{"compound": "Hf₄ZrNbN₆", "space_group": "P3m1, trigonal", "system": "Pb atom occupying a Hf lattice site (Pb_Hf) (site 1 of 4), dopant: Pb, 25%", "method": "DFT (r2SCAN)", "cell parameter a [Å]": 3.213, "cell length c [Å]": 17.48, "average distance from the dopant site to its 6 nearest neighbors [Å]": 3.103, "relative change in volume per atom [%]": 13.57}
{"compound": "In₄TeSe₂S", "space_group": "P3m1, trigonal", "system": "As atom occupying a Se lattice site (As_Se) (site 2 of 2), dopant: As, 25%", "method": "PBE+D3(BJ)", "cell parameter a [Å]": 4.064, "cell length c [Å]": 16.58, "average distance from the dopant site to its 3 nearest neighbors [Å]": 2.621, "relative change in volume per atom [%]": -0.611}
{"compound": "TiMoC", "space_group": "P3m1, trigonal", "system": "O atom occupying a C lattice site (O_C), dopant: O, 11.1%", "method": "DFT-PBEsol", "cell parameter a [Å]": 2.992, "cell length c [Å]": 4.753, "average distance from the dopant site to its 6 nearest neighbors [Å]": 2.132, "relative change in volume per atom [%]": -0.183}
{"compound": "Ba₂TiNbO₆", "space_group": "Cmmm, orthorhombic", "system": "F atom occupying an O lattice site (F_O) (next to 2 Ti), 1/18 substitution", "method": "DFT (r2SCAN)", "cell parameter a [Å]": 8.086, "unit-cell edge length b [Å]": 8.092, "cell length c [Å]": 4.096, "average distance from the dopant site to its 2 nearest neighbors [Å]": 2.225, "relative change in volume per atom [%]": 0.817}
{"compound": "WCrAl₁₀", "space_group": "P312, trigonal", "system": "Zn atom occupying an Al lattice site (Zn_Al) (site 2 of 5), 1/30 substitution", "method": "DFT-PBE", "cell parameter a [Å]": 4.877, "cell length c [Å]": 8.808, "average distance from the dopant site to its 12 nearest neighbors [Å]": 2.791, "relative change in volume per atom [%]": -0.017}
{"compound": "HfZrCSe", "space_group": "R3m, rhombohedral", "system": "P atom occupying a Se lattice site (P_Se), 14.3% P doping, -2.4% biaxial strain in the (0001) plane", "method": "DFT-PBEsol", "cell parameter a [Å]": 3.352, "cell length c [Å]": 18.88, "average distance from the dopant site to its 6 nearest neighbors [Å]": 2.696, "relative change in volume per atom [%]": -0.827}
{"compound": "ScAsSe₂Te", "space_group": "R3m, rhombohedral", "method": "r2SCAN+D3(BJ)", "cell parameter a [Å]": 3.885, "cell length c [Å]": 28.45, "calculated density [g/cm³]": 5.433, "⟨dNN⟩ [Å]": 2.722, "average distance from As to its 6 nearest neighbors [Å]": 2.766}
{"compound": "Cr", "space_group": "Im3̄m, cubic", "method": "DFT-PBE", "remark": "doubtful", "cell parameter a [Å]": 2.846, "calculated density [g/cm³]": 7.494, "⟨dNN⟩ [Å]": 2.464, "average distance from Cr to its 8 nearest neighbors [Å]": 2.464, "lab value": "a = 2.884 Å (293 K), density 7.15 g/cm³ (bcc, 293 K)"}
{"compound": "γ-InSe", "space_group": "R3m", "method": "PBE+D3(BJ)", "cell parameter a [Å]": 4.038, "cell length c [Å]": 24.92, "calculated density [g/cm³]": 5.487, "⟨dNN⟩ [Å]": 2.662, "average layer-to-layer distance [Å]": 8.307, "lab value": "a = 4 Å (rhombohedral, X-ray diffraction), density 5.53 g/cm³ (rhombohedral)"}
{"compound": "Ga₄Al₄P₃As₅", "space_group": "Pm, monoclinic", "system": "S atom occupying a P lattice site (S_P) (next to 2 Al and 2 Ga), 1/6 substitution", "method": "DFT-PBEsol", "cell parameter a [Å]": 6.848, "unit-cell edge length b [Å]": 3.964, "cell length c [Å]": 12.90, "average distance from the dopant site to its 4 nearest neighbors [Å]": 2.449, "relative change in volume per atom [%]": 0.458}
{"compound": "wurtzite InN", "space_group": "P63mc", "system": "Cd substituting for In, 25% Cd", "method": "DFT (r2SCAN)", "cell parameter a [Å]": 3.547, "cell length c [Å]": 5.811, "average distance from the dopant site to its 4 nearest neighbors [Å]": 2.219, "relative change in volume per atom [%]": 1.221}
{"compound": "RuCuAl4", "space_group": "P4/nmm", "method": "DFT-PBE", "cell parameter a [Å]": 4.135, "cell length c [Å]": 11.64, "calculated density [g/cm³]": 4.550, "⟨dNN⟩ [Å]": 2.521, "minimum interatomic distance [Å]": 2.506}
{"compound": "Co", "system": "(0001) film, about 10 Å thick", "method": "DFT-PBE", "cell parameter a [Å]": 2.488, "⟨dNN⟩ [Å]": 2.446, "thickness t measured between outermost atomic centres [Å]": 8.030}
{"compound": "InGa₃Se₂S₂", "space_group": "P3m1, trigonal", "system": "Ge atom occupying a Ga lattice site (Ge_Ga) (next to 1 Ga and 3 S), dopant: Ge, 8.33%", "method": "PBE+D3(BJ)", "cell parameter a [Å]": 3.777, "cell length c [Å]": 15.91, "average distance from the dopant site to its 4 nearest neighbors [Å]": 2.473, "relative change in volume per atom [%]": 1.192}
{"compound": "Ge₇C", "space_group": "P3m1, trigonal", "system": "Bi atom occupying a Ge lattice site (Bi_Ge) (site 2 of 7), dopant: Bi, 14.3%", "method": "DFT-PBEsol", "cell parameter a [Å]": 3.961, "cell length c [Å]": 13.14, "average distance from the dopant site to its 4 nearest neighbors [Å]": 2.734, "relative change in volume per atom [%]": 10.92}
{"compound": "In4AlAs5", "space_group": "R3m", "system": "Cd substituting for In (site 2 of 4), 25% Cd", "method": "DFT-PBE", "cell parameter a [Å]": 4.277, "cell length c [Å]": 53.36, "average distance from the dopant site to its 4 nearest neighbors [Å]": 2.669, "relative change in volume per atom [%]": -0.585}
{"compound": "LaYRh₆B₂", "space_group": "P4/mmm, tetragonal", "method": "DFT-PBE", "cell parameter a [Å]": 4.239, "cell length c [Å]": 8.487}
{"compound": "WMoSTe₃", "space_group": "P3m1, trigonal", "method": "rVV10", "cell parameter a [Å]": 3.499, "cell length c [Å]": 13.76}
{"compound": "SnGeSe2", "space_group": "Pmc21", "system": "Sb substituting for Sn, under -0.5% of biaxial strain in the (001) plane (on the ordered crystal's own axes), 25% Sb", "method": "rev-vdW-DF2", "cell parameter a [Å]": 4.012, "unit-cell edge length b [Å]": 4.424, "cell length c [Å]": 11.33, "average distance from the dopant site to its 3 nearest neighbors [Å]": 2.884, "relative change in volume per atom [%]": -0.263}
{"compound": "Li₇VAs₄", "space_group": "C2/c, monoclinic", "system": "Si atom occupying an As lattice site (Si_As) (site 2 of 2), 1/8 substitution", "method": "DFT-PBEsol", "cell parameter a [Å]": 13.30, "unit-cell edge length b [Å]": 6.010, "cell length c [Å]": 11.97, "average distance from the dopant site to its 8 nearest neighbors [Å]": 2.631, "relative change in volume per atom [%]": 0.580}
{"compound": "InGaAl₂Sb₄", "space_group": "Pm, monoclinic", "system": "Ge atom occupying an Al lattice site (Ge_Al) (site 1 of 2), 1/8 substitution", "method": "DFT-PBE", "cell parameter a [Å]": 7.333, "unit-cell edge length b [Å]": 4.468, "cell length c [Å]": 7.777, "average distance from the dopant site to its 4 nearest neighbors [Å]": 2.761, "relative change in volume per atom [%]": 0.859}
{"compound": "FeNiB₂", "space_group": "Amm2, orthorhombic", "system": "Cu atom occupying a Fe lattice site (Cu_Fe), 1/6 substitution", "method": "DFT-PBE", "cell parameter a [Å]": 2.991, "unit-cell edge length b [Å]": 2.935, "cell length c [Å]": 7.358, "average distance from the dopant site to its 7 nearest neighbors [Å]": 2.223, "relative change in volume per atom [%]": 0.903}
{"compound": "SnO", "system": "atomically thin sheet", "method": "DFT-PBE", "cell parameter a [Å]": 3.850, "thickness t measured between outermost atomic centres [Å]": 2.359}
{"compound": "KLaSiS₄", "space_group": "P2₁/m, monoclinic", "method": "DFT (r2SCAN)", "cell parameter a [Å]": 6.611, "unit-cell edge length b [Å]": 6.616, "cell length c [Å]": 8.712}
{"compound": "Ta₂W", "space_group": "P4/mmm, tetragonal", "system": "vanadium atom occupying a Ta lattice site (next to 8 Ta), 1/16 substitution", "method": "DFT (r2SCAN)", "cell parameter a [Å]": 3.237, "cell length c [Å]": 9.800, "average distance from the dopant site to its 8 nearest neighbors [Å]": 2.828, "relative change in volume per atom [%]": -1.024}
{"compound": "Ti₅NbRu₆", "space_group": "I4/mmm, tetragonal", "system": "Hf atom occupying a Ti lattice site (Hf_Ti) (site 3 of 3), dopant: Hf, 10%", "method": "DFT (r2SCAN)", "cell parameter a [Å]": 4.379, "cell length c [Å]": 18.61, "average distance from the dopant site to its 8 nearest neighbors [Å]": 2.729, "relative change in volume per atom [%]": 1.226}
{"compound": "Ru₃Rh₂Al₅", "space_group": "C2/m, monoclinic", "system": "Sn atom occupying an Al lattice site (Sn_Al) (next to 4 Rh and 4 Ru), dopant: Sn, 20%", "method": "DFT-PBEsol", "cell parameter a [Å]": 12.83, "unit-cell edge length b [Å]": 4.274, "cell length c [Å]": 5.248, "average distance from the dopant site to its 8 nearest neighbors [Å]": 2.633, "relative change in volume per atom [%]": 4.861}
{"compound": "BiSbTe3", "system": "Cd substituting for Bi in a sheet, 1 in 4", "method": "DFT-PBE", "cell parameter a [Å]": 4.324, "unit-cell edge length b [Å]": 7.562, "thickness t measured between outermost atomic centres [Å]": 7.535, "average distance from the dopant site to its 6 nearest neighbors [Å]": 3.129, "per-atom area change ΔA/A0 [%]": -1.145}
{"compound": "PtSeTe", "space_group": "P3m1, trigonal", "system": "Sb atom occupying a Pt lattice site (Sb_Pt), dopant: Sb, 25%", "method": "DFT-PBEsol", "cell parameter a [Å]": 3.961, "cell length c [Å]": 5.121, "average distance from the dopant site to its 6 nearest neighbors [Å]": 2.849, "relative change in volume per atom [%]": 6.396}
{"compound": "Ga₂Al₃P₂As₃", "space_group": "Cm, monoclinic", "method": "DFT-PBE", "cell parameter a [Å]": 20.74, "unit-cell edge length b [Å]": 3.994, "cell length c [Å]": 5.637, "interaxial angle β in the conventional cell [°]": 105.8}
{"compound": "NbWSe4", "space_group": "P-6m2", "system": "Cl substituting for Se (next to 3 W), 6.25% Cl", "method": "PBE+D3(BJ)", "cell parameter a [Å]": 3.336, "cell length c [Å]": 12.53, "average distance from the dopant site to its 3 nearest neighbors [Å]": 2.483, "relative change in volume per atom [%]": -1.742}
{"compound": "GeSi₂", "space_group": "P3̄m1, trigonal", "system": "C atom occupying a Ge lattice site (C_Ge), 1/8 substitution", "method": "DFT-PBEsol", "cell parameter a [Å]": 3.842, "cell length c [Å]": 9.350, "average distance from the dopant site to its 4 nearest neighbors [Å]": 2.057, "relative change in volume per atom [%]": -5.116}